{"compound": "amorphous Sb40Se32Te28", "method": "r2SCAN+rVV10", "remark": "a learned potential made the glass; this method failed its lab check; its conductivities tend to be low", "κ_AF at 100 K [W/(m·K)]": 0.153, "κ_AF at 150 K [W/(m·K)]": 0.161, "κ_AF at 200 K [W/(m·K)]": 0.164, "κ_AF at 250 K [W/(m·K)]": 0.166, "κ_AF at 400 K [W/(m·K)]": 0.168, "κ_AF at 500 K [W/(m·K)]": 0.168}
{"compound": "amorphous 41.7In2O3–25Ga2O3–33.3GeO2 (mol%)", "method": "r2SCAN+rVV10", "remark": "a learned potential made the glass", "mass density (ρ) [g/cc]": 5.97}
{"compound": "amorphous Si0.69Al0.25La0.06O0.651N0.796", "method": "r2SCAN meta-GGA", "remark": "a learned potential made the glass", "static k value": 9.397}
{"compound": "amorphous Al0.57Si0.43O1.123N0.395", "method": "a learned potential", "mass density (ρ) [g/cc]": 2.785, "number of atoms per unit volume [atoms/nm³]": 82.885, "⟨CN_cation⟩": 4.179}
{"compound": "amorphous Hf74Si19Al7 oxide", "method": "r2SCAN+rVV10", "remark": "a learned potential made the glass; this method failed its lab check; its conductivities tend to be low", "Allen-Feldman thermal conductivity at room temperature [W/(m·K)]": 0.706, "thermal diffusivity a (T = 300 K) [mm²/s]": 0.304}
{"compound": "amorphous Zr33.33O66.67", "system": "Sn_Zr, mean over sites, Fermi level at the valence band's top, against grey Sn and ω-Zr", "method": "r2SCAN meta-GGA", "remark": "the same calculation in HSE06 failed its lab check; a learned potential made the glass", "defect formation energy (q = +1) [eV]": 5.71, "defect formation energy (q = 0) [eV]": 5.90, "defect formation energy (q = -1) [eV]": 9.46, "defect formation energy (q = -2) [eV]": 11.91}
{"compound": "Co71P21Mo8 glass", "method": "r2SCAN meta-GGA", "remark": "a learned potential made the glass; this method failed its lab check", "lattice thermal conductivity at room temperature [W/(m·K)]": 0.82}
{"compound": "amorphous Zr18.18Al18.18O63.64", "system": "C_Al", "method": "HSE06 hybrid DFT", "remark": "this method failed its lab check; a learned potential made the glass", "standard deviation of the (+1/0) trap level above E_V among sites [eV]": 0.56, "standard deviation of the (0/-1) trap level above E_V among sites [eV]": 0.41, "standard deviation of the (+1/-1) trap level above E_V among sites [eV]": 0.41}
{"compound": "amorphous Ge32Te60Se8", "method": "r2SCAN+rVV10", "remark": "a learned potential made the glass", "mass density (ρ) [g/cc]": 5.31}
{"compound": "amorphous 47.6Al2O3–42.9B2O3–9.5ZrO2 (mol%)", "method": "r2SCAN+rVV10", "remark": "a learned potential made the glass", "optical dielectric constant": 2.65, "ε_static": 6.93}
{"compound": "amorphous Al36Si34Y30 oxynitride with 11% N", "method": "r2SCAN+rVV10", "remark": "a learned potential made the glass", "mass density (ρ) [g/cc]": 3.559, "Young's modulus [GPa]": 108.466, "⟨CN_cation⟩": 4.870, "average bond length [Å]": 1.972, "ΔE_f [eV atom⁻¹]": -3.094}
{"compound": "amorphous 69.3ZnO–15.7Al2O3–15In2O3 (mol%)", "method": "r2SCAN+rVV10", "remark": "a learned potential made the glass", "harmonic heat capacity at 500 K [kJ/(kg K)]": 0.570, "harmonic heat capacity at 600 K [kJ/(kg K)]": 0.589}
{"compound": "amorphous Y3Al5O12", "method": "r2SCAN+rVV10", "remark": "a learned potential made the glass; this method failed its lab check; its conductivities tend to be low", "Allen-Feldman thermal conductivity at room temperature [W/(m·K)]": 1.01, "thermal diffusivity a (T = 300 K) [mm²/s]": 0.430}
{"compound": "Ti56Ca32Fe12 glass", "method": "r2SCAN meta-GGA", "remark": "a learned potential made the glass; the alloy has partly unmixed", "mass density (ρ) [g/cc]": 3.15}
{"compound": "amorphous Si0.64Al0.36O0.693N0.751", "method": "r2SCAN+rVV10", "remark": "a learned potential made the glass", "300 K min. thermal conductivity (Cahill-Pohl) [W/(m·K)]": 1.4, "high-T Cahill-Watson-Pohl minimum thermal conductivity [W/(m·K)]": 2.0, "longitudinal elastic wave speed [km s⁻¹]": 8.54, "shear sound velocity [km s⁻¹]": 4.82}
{"compound": "amorphous Sb32Ge19Se49", "method": "r2SCAN with HSE06's shift", "remark": "a learned potential made the glass", "n at 1550 nm": 3.784}